Simulation summary

r2SCAN run on CrPd3 (I4/mmm), at 5 GPa finished: magnetic moment = 0.8 μB per atom